Crystal  Symmetry  Method  Result
Y<sub>3</sub>Sb<sub>2</sub>As  I4/mmm  r2SCAN+rVV10  modulus of the arsenic nuclear quadrupole coupling e²Qq/h 24.9 MHz; frequency of the uppermost As NQR line 12.4 MHz
Zn<sub>2</sub>CoAsO<sub>6</sub>  C2/c  r2SCAN+U  modulus of the cobalt nuclear quadrupole coupling e²Qq/h 35.5 MHz; frequency of the uppermost Co NQR line 7.54 MHz; main component V<sub>zz</sub> of the EFG tensor at As -3.72 ×10²¹ V/m²; arsenic electric field gradient (EFG) asymmetry parameter 0.53; modulus of the arsenic nuclear quadrupole coupling e²Qq/h 28.0 MHz; frequency of the uppermost As NQR line 14.6 MHz
ThHSI  R3m  r2SCAN+rVV10  modulus of the hydrogen nuclear quadrupole coupling e²Qq/h 0.032 MHz; frequency of the uppermost H NQR line 0.024 MHz; main component V<sub>zz</sub> of the EFG tensor at S 0.61 ×10²¹ V/m²; sulfur electric field gradient (EFG) asymmetry parameter 0.00; modulus of the sulfur nuclear quadrupole coupling e²Qq/h 1.02 MHz; frequency of the uppermost S NQR line 0.512 MHz
BaSr2Au6  P6/mmm  r²SCAN  modulus of the strontium nuclear quadrupole coupling e²Qq/h 5.22 MHz; frequency of the uppermost Sr NQR line 0.870 MHz